CaLa2Se3 in P-3m1 by r2SCAN => average volume per atom 27.8 Å^3/atom